Relaxed structures from a DFT study of the aqueous equilibrium [Sb(C2H3O2)(OH)2(H2O)] + C2H4O2 ⇌ [Sb(C2H3O2)2(OH)(H2O)] + H2O; ligand, in any protonation state: acetate

They can include metastable forms and fragments. Learned potentials proposed many of the starting structures.

A dissolved species (4 C, 7 H, 5 O and 1 Sb atoms, singlet), relaxed in B3LYP-D4 in a continuum of water:
17
pbc="F F F"
Sb 0.535 0.136 -1.335
O 0.286 2.954 -1.205
C 0.165 2.631 -0.018
C -0.036 3.607 1.103
O 0.201 1.365 0.336
H -0.03 4.637 0.727
H -0.995 3.391 1.599
H 0.759 3.47 1.853
O 0.394 -1.33 0.191
C 0.358 -2.505 -0.387
C 0.292 -3.691 0.527
O 0.372 -2.584 -1.625
H 1.139 -3.66 1.229
H -0.632 -3.63 1.123
H 0.307 -4.625 -0.046
O -1.439 0.143 -1.622
H -1.678 -0.308 -2.45

A dissolved species (4 C, 9 H, 6 O and 1 Sb atoms, singlet), relaxed in B3LYP-D4 in a continuum of water:
20
pbc="F F F"
Sb -0.615 -1.34 -0.775
O 1.929 0.459 -2.111
C 1.364 1.019 -1.165
C 1.856 2.314 -0.578
O 0.284 0.553 -0.583
H 2.73 2.684 -1.127
H 1.046 3.06 -0.607
H 2.116 2.153 0.48
O 0.523 -1.446 1.98
C -0.638 -1.054 2.14
C -1.241 -0.785 3.492
O -1.44 -0.841 1.124
H -1.608 0.252 3.53
H -2.11 -1.446 3.639
H -0.505 -0.953 4.288
O -2.335 -0.542 -1.396
O -0.017 -1.034 -3.255
H -2.405 -0.601 -2.364
H 0.831 -0.554 -3.091
H 0.235 -1.899 -3.619

A dissolved species (4 C, 7 H, 5 O and 1 Sb atoms, singlet), relaxed in B3LYP-D4 in a continuum of water:
17
pbc="F F F"
Sb 1.356 0 -0.482
O -0.313 -1.302 -0.393
C -0.228 -2.144 -1.394
C -1.305 -3.185 -1.473
O 0.702 -2.047 -2.208
H -2.284 -2.685 -1.539
H -1.154 -3.836 -2.342
H -1.301 -3.78 -0.547
O 1.931 2.344 0.98
C 0.861 1.988 1.486
C 0.184 2.708 2.614
O 0.238 0.919 1.042
H 0.762 3.59 2.914
H -0.827 3.008 2.297
H 0.071 2.02 3.466
O 0.436 1.21 -1.774
H 0.87 1.193 -2.645

A dissolved species (4 C, 7 H, 5 O and 1 Sb atoms, singlet), relaxed in B3LYP-D4 in a continuum of water:
17
pbc="F F F"
Sb 1.658 -0.409 0.47
O 1.31 1.834 2.033
C 0.234 1.83 1.418
C -0.841 2.859 1.6
O -0.02 0.88 0.551
H -0.527 3.626 2.318
H -1.073 3.32 0.627
H -1.756 2.361 1.955
O 0.383 -1.694 -0.576
C 0.251 -1.388 -1.85
C -0.6 -2.34 -2.642
O 0.796 -0.39 -2.325
H -0.159 -3.347 -2.591
H -1.601 -2.396 -2.186
H -0.678 -2.014 -3.685
O 1.04 -1.46 2.05
H 1.583 -1.272 2.834

A dissolved species with 12 outer waters (4 C, 31 H, 17 O and 1 Sb atoms, singlet), relaxed in B3LYP-D4 in a continuum of water:
53
pbc="F F F"
Sb 1.496 -0.774 1.532
O 0.103 -2.356 1.934
C 0.291 -3.237 0.992
C -0.57 -4.459 1.007
O 1.157 -3.009 0.126
H -1.609 -4.152 0.807
H -0.241 -5.176 0.246
H -0.547 -4.916 2.007
O 1.74 1.773 2.576
C 0.673 1.428 3.107
C -0.159 2.332 3.961
O 0.2 0.226 2.891
H 0.444 3.167 4.34
H -0.968 2.734 3.328
H -0.621 1.772 4.784
O 0.332 -0.011 0.122
H 0.636 -0.138 -0.825
O 1.571 4.059 0.933
H 0.774 3.689 0.493
H 1.754 3.399 1.632
O -2.281 -2.36 3.547
H -2.589 -1.505 3.175
H -1.43 -2.489 3.088
O 1.227 2.628 -2.46
H 2.077 2.936 -2.071
H 0.594 2.697 -1.708
O -2.821 2.225 -1.654
H -2.94 2.918 -2.321
H -2.539 1.425 -2.161
O 0.785 -0.06 -2.483
H 1.089 0.875 -2.599
H 1.442 -0.659 -2.918
O 2.525 -1.877 -3.539
H 2.156 -2.723 -3.179
H 2.48 -1.97 -4.502
O -0.495 2.59 -0.221
H -1.362 2.518 -0.686
H -0.244 1.665 0.008
O -1.922 -0.093 -2.821
H -2.196 -0.386 -3.702
H -0.931 -0.124 -2.813
O -2.167 -1.137 -0.204
H -1.247 -0.832 -0.037
H -2.32 -0.85 -1.127
O 1.482 -4.13 -2.364
H 0.609 -4.347 -2.724
H 1.307 -3.805 -1.45
O 3.426 3.628 -1.049
H 2.826 3.793 -0.277
H 4.037 2.937 -0.749
O -2.664 0.134 2.236
H -2.649 -0.241 1.327
H -1.721 0.27 2.444

A dissolved species with 12 outer waters (4 C, 33 H, 18 O and 1 Sb atoms, singlet), relaxed in B3LYP-D4 in a continuum of water:
56
pbc="F F F"
Sb 0.72 -0.846 0.89
O 3.285 0.958 0.745
C 2.291 1.694 0.833
C 2.385 3.192 0.77
O 1.082 1.228 0.97
H 3.429 3.521 0.823
H 1.94 3.527 -0.181
H 1.797 3.639 1.585
O 1.728 -0.512 3.636
C 0.509 -0.353 3.784
C -0.124 -0.069 5.12
O -0.312 -0.4 2.767
H -0.449 0.984 5.133
H -1.019 -0.692 5.257
H 0.592 -0.237 5.934
O -1.127 -0.53 0.185
O 1.303 -0.382 -1.396
H -1.183 -0.685 -0.796
H 2.068 -0.961 -1.688
H 0.531 -0.544 -1.988
O -1.953 2.079 0.181
H -1.181 2.665 0.179
H -1.574 1.165 0.201
O -1.177 -0.674 -2.523
H -1.854 0.046 -2.58
H -1.608 -1.495 -2.868
O -2.404 -2.938 -3.439
H -3.345 -2.846 -3.14
H -2.069 -3.72 -2.974
O -3.09 1.31 -2.296
H -2.691 1.741 -1.509
H -3.812 0.763 -1.909
O 3.464 -1.829 -1.941
H 3.778 -1.885 -1.008
H 4.08 -1.182 -2.364
O -4.992 -2.533 -2.666
H -5.017 -1.765 -2.042
H -5.378 -3.272 -2.172
O -3.606 -0.968 1.232
H -2.693 -0.946 0.855
H -3.568 -0.233 1.879
O 4.24 -1.674 0.737
H 3.858 -0.777 0.846
H 3.695 -2.242 1.303
O -2.659 1.219 2.822
H -2.51 1.711 1.989
H -1.858 0.657 2.888
O -4.951 -0.341 -1.028
H -4.516 -0.544 -0.154
H -5.816 0.038 -0.813
O 5.477 1.672 -0.773
H 6.278 1.455 -0.272
H 4.73 1.463 -0.166
O 5.189 0.066 -2.982
H 5.307 0.672 -2.208
H 4.778 0.613 -3.668

A dissolved species with 12 outer waters (4 C, 35 H, 19 O and 1 Sb atoms, singlet), relaxed in B3LYP-D4 in a continuum of water:
59
pbc="F F F"
Sb 1.43 -0.202 0.567
O 3.389 2.277 0.385
C 2.225 2.704 0.414
C 1.909 4.177 0.419
O 1.181 1.928 0.456
H 2.823 4.775 0.318
H 1.213 4.406 -0.401
H 1.4 4.43 1.363
O 2.157 0.47 3.38
C 0.925 0.346 3.403
C 0.106 0.497 4.657
O 0.239 0.075 2.326
H -0.625 1.308 4.517
H -0.462 -0.43 4.832
H 0.746 0.714 5.52
O -0.387 -0.26 -0.317
O 2.016 0.185 -1.915
H -0.389 -0.927 -1.024
H 2.996 0.094 -1.902
H 1.624 -0.565 -2.443
O 0.761 -2.647 1.1
H 0.456 -3.043 0.244
H -0.025 -2.685 1.704
O -1.386 1.707 -1.869
H -0.59 2.142 -2.261
H -0.999 1.065 -1.22
O -2.68 -1.071 0.86
H -3.26 -0.293 1.048
H -1.832 -0.687 0.525
O 1.053 2.588 -2.828
H 1.47 1.736 -2.549
H 1.128 2.6 -3.794
O -2.901 3.12 -0.094
H -2.352 2.674 -0.788
H -3.506 3.699 -0.581
O -1.462 -2.673 2.685
H -2.017 -2.096 2.101
H -1.912 -3.531 2.695
O -0.17 -3.543 -1.304
H -0.187 -4.495 -1.483
H -1.115 -3.232 -1.376
O -2.64 -2.471 -1.566
H -2.797 -1.984 -0.726
H -2.441 -1.773 -2.23
O 0.703 -1.735 -3.259
H 0.493 -2.452 -2.618
H -0.167 -1.303 -3.421
O 4.661 0.401 -1.245
H 4.972 -0.357 -0.727
H 4.273 1.017 -0.583
O -4.195 1.176 1.347
H -5.095 1.097 0.997
H -3.772 1.894 0.81
O -1.817 -0.524 -3.417
H -1.74 0.353 -2.963
H -2.302 -0.36 -4.24
O 3.214 -3.155 2.26
H 3.332 -4.11 2.367
H 2.327 -3.055 1.842
